First-principles data

interstitial C near the interface of SiO2 on the polar faces of 4H-SiC (model 3), 4.8 Å into the amorphous SiO2 from interface 1, the Si face, (0001), of 4H-SiC against SiO2, bonded to 1 O + 1 Si at charge +2, bonded to 1 O + 2 Si at charge -2
functional: TASK
remark: one site in one model; one charge is only metastable; includes a wider rearrangement of the stack; not converged with the cell's size; its depth differs with its charge; the same calculation in HSE06 missed its lab check
transition level above valence band of 4H-SiC (-1/-2): 3.72 eV